Calculations on intermetallic MgSc$_3$Ni$_2$ (P4/mmm, tetragonal) with r2SCAN+rVV10 yield a volume of 18.1 Å^3/atom.